Calculated properties

| Compound | System | Functional | Remark | Quadrupole coupling C_Q of ⁶⁷Zn [MHz] |
|---|---|---|---|---|
| amorphous InGaZnO₄ (a-InGaZnO₄) | Zn atom (bonded to 4 O at 1.89 to 1.99 Å), defect-free, quenched sample 4 | r2SCAN with semicore states | such values missed their lab check; a learned potential made the glass | 22.3 |